First-principles data

Cd5HgTe6 (space group P31m, trigonal) by PBEsol -> lowest Γ-point phonon frequency excluding acoustic modes (imaginary reported as negative) 24.81 cm^-1, mean κ_lat (T = 300 K) 2.182 W m⁻¹ K⁻¹, c-axis lattice thermal conductivity at 300 K 2.445 W m⁻¹ K⁻¹, isotropic average of the lattice thermal conductivity tensor at 300 K in the absence of isotopic disorder 2.193 W m⁻¹ K⁻¹
Mg2ZnSe2Te (space group I-4m2, tetragonal) by HSE06 -> cell volume per atom 27.4 Å^3/atom